Compound  Case  Method  Remark  ⁷⁵As A-tensor principal value closest to zero [MHz]  ⁷⁵As hyperfine principal component A2 (ordered by magnitude) [MHz]  ⁷⁵As principal hyperfine coupling constant of largest magnitude [MHz]
zinc-blende GaAs  boron–vacancy defect pair (B(Ga)–V(Ga)), charge 0, spin 3/2, about Cs symmetry, nucleus: As with 1 B at 2.16 Å and 3 Ga at 2.49 Å, 3.47 Å from the atom with the most spin  hybrid DFT (HSE06)  the ground state is unsure; the isotropic part lacks core polarization; in a test radical the isotropic part was over 25% off the all-electron value  18.2  19.2  35.4